Simulation summary

1. Ti3V5O16 (space group Cm): r²SCAN+U (remark: has imaginary modes; without LO-TO splitting) top optical phonon 724 cm-1